DFT results

When Y2Zr2O5S2 (I4/mmm) is calculated with DFT (r2SCAN), the distance to the next valence band is 0.00 eV. When Ca2SF2 (#164) is calculated with DFT (r2SCAN), the distance to the next valence band is 0.00 eV. When CsZnAuS2 (#67) is calculated with r2SCAN+rVV10, the distance to the next valence band is 0.59 eV. When V2MoO8 (Cmm2) is calculated with r2SCAN+rVV10, the distance to the next valence band is 0.00 eV. We ran DFT (r2SCAN) on KBi2SbO6 (R3) and found that its distance to the next valence band is 0.87 eV. When TlMoO2F3 (#74) is calculated with r2SCAN+rVV10, the distance to the next valence band is 0.25 eV. When TlSnIF2 (#11) is calculated with r2SCAN+rVV10, the distance to the next valence band is 0.33 eV. We ran r2SCAN+rVV10 on CsScP2SeS6 (#5) and found that its distance to the next valence band is 0.28 eV.